Calculated properties

At the r2SCAN, for the best-conducting or the mean polarisation level, D022 Al3Ti [I4/mmm, tetragonal] (remark: above a zero of ε1 at 0.97 eV that is too damped to count) shows a first plasmon energy E_p (best-conducting or mean polarisation) of 16.70 eV.

At the r2SCAN+rVV10 level, SnNi2Mg2 [P-3m1, trigonal] shows an intraband plasma frequency for a-axis polarisation of 6.27 eV, a plasma energy along the b direction of 6.27 eV, a ħω_p,c of 4.76 eV and a maximum directional plasma frequency ω_p,max of 6.27 eV.

According to perturbation theory (r2SCAN), CdCN2 [R-3m, rhombohedral] has a high-frequency dielectric constant ε_∞ used in the AMSET calculation of 4.1.

At the GGA-PBEsol level, Al2Nb3TiC2 [P3m1, trigonal] shows a lowest principal resistivity ρ_min at 300 K (phonon scattering only) of 18.16 μΩ cm, a resistivity anisotropy ρ_max/ρ_min of 4.52, a phonon-limited electrical resistivity at 77 K from the Ziman formula of 1.97 μΩ cm, a temperature coefficient of the phonon-limited resistivity at 300 K of 0.432 % per K, a Drude relaxation time at 300 K of 15.8 fs and a plasma frequency (PBEsol) of 3.55 eV.

At the r²SCAN level, TaLa4N5 [I4/m, tetragonal] shows an average volume per atom of 16.4 Å3/atom.

According to r²SCAN, AlNdTeO6 [P-31c, trigonal] has a formation energy per atom of -2.56 eV/atom.

At the r2SCAN+rVV10 level, ZnAlON [P3m1] shows a formation energy per atom of -1.73 eV/atom.

According to r²SCAN, Ni4GeSi3 [P21/m, monoclinic] has an E_p,mid/E_p,max of the three principal plasma energies of 0.96, a solar absorptance of a flat surface of 46 %, a light transmittance τ_v of a layer of thickness 200 nm under daylight illumination of 0.00 %, a −ε′/ε″ (555 nm) of 0.00, a reflectance at 555 nm of 53 % and a polarization contrast in reflectance at 555 nm of 5 points.